Calculated properties

1. In2 Ni1 [#225]: HSE06 DOS within ~0.2 eV of E$_F$ 0.348 states/eV per atom, Fermi-surface average of v$_F$ 12.44 10⁵ m/s, isotropic shear modulus μ (Hill approximation) 38.35 GPa, polycrystalline Young's modulus (Hill) 100.7 GPa, elastic constant C$_{11}$ 150.1 GPa, elastic constant C$_{12}$ 59.60 GPa